Simulation summary

amorphous phase of In-Ga-Zn-O with 2:3:1 cation stoichiometry, O atom (neighbours Ga at 1.88 Å (which has 4 O), Zn at 1.94 Å (4 O), In at 2.33 Å (5 O); 1.53 Å from the defect) at an O vacancy (charge +2; the missing O was bonded to 2 In, 1 Ga and 1 Zn; nearest metals Ga at 1.7 Å, Zn at 2.1 Å, In at 2.4 Å, In at 2.5 Å and In at 3.5 Å) by r²SCAN ΔSCF (remark: not checked against measurements; a learned potential made the glass; includes a lasting rearrangement of the glass; without the cell's charged background, about 0.2 eV higher per unit of positive charge) => O 1s chemical shift in binding energy, referenced to the average of all O sites in the defect-free film 0.32 eV
unsupported 6-cation-layer ZrO2 (100) slab cleaved from the antipolar Pbca phase, hkl for a 10.1 × 5.3 × 5.1 Å cell, surface substitution of 1 × (2 N for 3 O) per 27 Å² cell per side by HSE06 on r²SCAN+rVV10 geometries (remark: not checked against measurements) => surface energy σ (mean of both faces, relative to the crystal and free NH3 and H2O at 0 K) 4.45 J/m^2, energy with respect to the bulk monoclinic (P21/c) phase and isolated NH3 and H2O molecules at 0 K 1292.7 meV per cation, total energy of the corresponding bulk phase relative to the bulk m-phase (P21/c) 55.1 meV per cation, total energy change from the clean film per replacement of 3 O by 2 N, with NH3 uptake and H2O release (exothermic if negative) 4.499 eV, vacuum-level difference ΔE_vac between the two sides (absolute value) 0.00 eV, change in ionization potential relative to the bare film (from the bulk VBM, averaged over both surfaces) -1.80 eV
GaF3(01-12) at its fivefold site, reaction Ga* + 3 F* + 3 HNMe2(g) → Ga vacancy + Ga(NMe2)3(g) + 3 HF(g) at a top Ga atom (originally bonded to 5 F), 2.01 nm² cell by rev-vdW-DF2//r²SCAN+rVV10 (remark: r2SCAN+rVV10 missed its lab check on which materials etch) => ΔE_overall per atom removed 5.11 eV
the reaction HCO* → CO* + H* on N-terminated ε-TaN(10-11) by harmonic transition-state theory on RPBE//rev-vdW-DF2 (remark: the saddle has no imaginary mode on a rigid slab; the barrier may be too low, as DFT didn't follow the whole path) => log10 k_f(200 °C) in s⁻¹ 2.1, log10 k_f(300 °C) in s⁻¹ 4.2, log10 k_f(400 °C) in s⁻¹ 5.7, log10(k_rev/s⁻¹) at 300 °C, per site at unit coverages 7.9
N2H4 on Ir(111) in the presence of preadsorbed acac (3.1 ligands/nm²), 1.61 nm² cell, acac: acetylacetonate by r²SCAN+rVV10//rev-vdW-DF2 (remark: the same calculation in rev-vdW-DF2 missed its lab check on clean surfaces; the layer rearranges into a higher form than its reference, and a lower one may exist; the layer has a lower arrangement that the search missed; the search may have missed a lower arrangement of the layer) => E_ads (negative if bound) -1.86 eV
amorphous InGaZnO4 generated with a cooling rate of 270 K/ps, In atom (with a share of the trapped electrons; neighbours O at 2.04, 2.05, 2.23, 2.35 and 2.49 Å; nearest metal Ga at 3.00 Å; 2.1 Å from the defect) at an O vacancy (charge 0; the missing O was bonded to 2 In and 2 Zn; nearest metals Zn at 1.7 Å, In at 1.9 Å, In at 2.1 Å, Zn at 2.6 Å and Zn at 3.2 Å) by r²SCAN (remark: such values missed their lab check, which had only other elements; a learned potential made the glass) => quadrupole coupling constant C_Q of ¹¹⁵In -342 MHz, asymmetry η_Q of the quadrupole coupling tensor 0.49
scission of AlBrI3* into AlI3* and Br* on γ-TiAl(110) terminated by Al by rev-vdW-DF2 (remark: this method missed its lab check; a reactant or product has no intact minimum) => reaction barrier measured from the adsorbed reactant 0.51 eV
Ta(CH3)3Cl adsorbate on TaSi2(10-12), Si-terminated by RPBE//rev-vdW-DF2 (remark: the same calculation in rev-vdW-DF2 missed its lab check; some starts fell apart, so it may be short-lived) => ΔE_form (ref. Ta(s), CH4(g), HCl(g), H2(g)) 2.25 eV
fully strained (unrelaxed in-plane) epitaxial Zn layer on Au(110) by PBEsol (remark: the same calculation in r2SCAN+rVV10 missed its lab check on wetting; two layers have merged into one denser, buckled layer; includes a change of the substrate itself; a form with a torn or sheared substrate is lower) => formation energy per atom of monolayer 2 relative to the unstrained bulk metal 0.19 eV
silanol-terminated alpha-cristobalite SiO2 (101) surface, 4.9 OH nm⁻², all single silanols, etch step (*NH)2(*O)SiF + HF(g) + H2O(g) → (*NH)(*O)SiF2···*NH2 + H2O(g) (HF adding across the Si-N back bond, with H2O as the proton's relay; NH in place of two of the site's O neighbours), 1.63 nm² slab cell by r²SCAN+rVV10 (remark: not checked against measurements) => co-adsorption energy of both molecules before reaction (negative if bound) -1.31 eV, energy of the separated products relative to the separated reactants -0.42 eV, reaction energy from the separated reactants to the separated products, at the best site found -0.61 eV, reaction energy from the separated reactants to the adsorbed products, before desorption -1.02 eV
Ni(PF3)* on Al/Ni-terminated NiAl(110) by rev-vdW-DF2 (remark: this method missed its lab check) => ΔE_form (ref. Ni(s), HF(g), PH3(g), H2(g)) -1.84 eV
boron arsenide [No. 216], ISF lying in the (111) plane, hole concentration 2×10²⁰ cm⁻³ by HSE06 on r²SCAN geometries (remark: not checked against measurements) => fault energy per unit area 52.0 mJ/m²
HNEtMe adsorbed on bare Ru(0001), adsorbed without dissociation, 0.99/nm² by rev-vdW-DF2 => shortest N(adsorbate)-Ru(surface) bond length 2.25 angstrom
a single Ru adatom on Mo(110) with In in a quarter of its top layer by RPBE (remark: not checked against measurements; the added element's arrangement is assumed) => hopping diffusion barrier E_hop along the lowest-barrier direction 1.420 eV, E_a (exchange mechanism, adatom with surface atom) 1.680 eV
rutile tin dioxide, V_{O}-V_{Sn} pair, ground-state configuration in each charge state by r²SCAN (remark: the supercell may bias an open shell's anisotropy; not checked against measurements) => lowest principal value of the force dipole tensor at defect charge q = -1, Fermi level at the top of the valence band (positive when it dilates the crystal) -0.7 eV, elastic dipole P_mid (intermediate eigenvalue, positive for outward expansion of the crystal), charge -1, E_F = VBM 2.4 eV, highest principal component of the elastic dipole tensor, P_max (charge state -1, Fermi level at the valence band maximum, positive for expansion of the host) 16.5 eV
monoclinic hafnium oxide [No. 14], Ag_{Hf} defect by HSE06 => highest thermodynamically stable charge state 1 e, minimum stable charge state -3 e
(2×1) Si(001) with H termination everywhere else, band of the Ge-Si stretch of SiH2 bonded to Cl and Ge (one mode per cell) at the reacting site after the step SiH2Cl2(g) → SiH2Cl* + Cl* (at neighbouring atoms of two dimers in one row (bare Ge and bare Ge)), 2.4 nm² per periodic cell by rev-vdW-DF2 (remark: the product may have lower forms) => average bond length for the stretching mode 2.396 angstrom
alpha-tin monoxide [No. 129], N_{O} defect by HSE06 (remark: this method missed its lab check) => highest thermodynamically stable charge state 0.00 e, minimum stable charge state -1 e
zircon-type hafnium silicate, V_{Hf}-H_{i} pair, charge 0, spin 1/2, about C1 symmetry, nucleus: O with 1 Si at 1.61 Å and 2 Hf at 2.13 to 2.27 Å, 2.73 Å from the atom with the most spin by PBEsol on HSE06 geometries (remark: this charge is never the stable one; the sign means little, as η is near 1) => e²qQ/h for ¹⁷O -2.15 MHz
a-MoO3 surface (4.1 OH nm⁻²) representing the native oxide of molybdenum, reaction HfCpCl3 → Hf(C5H5)Cl2* + Cl* (HfCpCl3 = trichloro(cyclopentadienyl)hafnium), in-plane cell area 1.46 nm² by optB88-vdW//r²SCAN+rVV10 (remark: r2SCAN+rVV10 missed its lab check on barriers; from a constrained structure, not a true saddle; one patch of a glass that a learned potential made) => activation energy from the adsorbed state 0.63 eV, apparent activation energy relative to the separated reactants -0.57 eV
the gas-phase dissociative electron attachment e⁻ + InMe(SH) → In(SH)⁻ + CH3 by ωB97M-V//ωB97X-D3(BJ) (remark: not checked against measurements) => thermochemical reaction threshold ΔE(0 K) 0.41 eV
the gas-phase dissociative electron attachment e⁻ + Al(NCO) → Al⁻ + NCO by CCSD(T)//ωB97X-D3(BJ) (remark: not checked against measurements) => thermochemical reaction threshold ΔE(0 K) 4.86 eV
zinc-blende gallium arsenide, V_{Ga} defect, charge 0, spin 3/2, about C3v symmetry, nucleus: As with 4 Ga at 2.45 to 2.47 Å, 6.9 Å from the atom with the most spin, mean of 6 alike by HSE06 (remark: the isotropic part lacks core polarization; in a test radical the isotropic part was over 25% off the all-electron value) => principal HFCC A(⁷⁵As), smallest in magnitude -0.80 MHz, intermediate-magnitude principal value of the ⁷⁵As hyperfine tensor -1.10 MHz, arsenic-75 hyperfine tensor eigenvalue with the largest absolute value 17.0 MHz
C [Fd-3m], Mg on C's site, charge -1, spin 1/2, about C3v symmetry, nucleus: C with 4 C at 1.52 to 1.54 Å, 3.68 Å from the atom with the most spin, mean of 3 alike by r²SCAN on HSE06 geometries => atomic spin population (Voronoi partitioning) 0.010 electrons